Calculated properties

* monoclinic zirconium(IV) oxide (P2₁/c, monoclinic), point defect C_O, charge -1, spin 1/2, on the O site with 4 Zr at a mean 2.21 Å, about C1 symmetry, nucleus: Zr with 6 O at 2.10 to 2.25 Å and 1 C at 2.24 Å, 2.24 Å from the atom with the most spin: DFT-HSE06 (remark: this charge is never the stable one) N_f↑ − N_f↓ in the atom's PAW sphere 0.001 electrons
* HfZrO4 (Pc), Sb on Hf's site, polar orthorhombic phase, Hf and Zr in alternate (001) planes, charge -2, spin 1/2, about C1 symmetry, nucleus: Sb with 5 O at 2.04 to 2.45 Å, part of the defect, 3.32 Å from the atom with the most spin: DFT-HSE06 (remark: this charge is never the stable one; a lower, rearranged state exists) N_f↑ − N_f↓ in the atom's PAW sphere 0.001 electrons
* low quartz (silicon(IV) oxide), point defect Sb_Si, charge 0, spin 1/2, about C1 symmetry, nucleus: Sb with 4 O at 1.90 to 1.99 Å, part of the defect and with the most spin: DFT-HSE06 N_f↑ − N_f↓ in the atom's PAW sphere 0.017 electrons